Computed values

DFT (PBEsol) run on VCrC (P21212) finished: shear elastic modulus = 155 GPa, elastic modulus = 393 GPa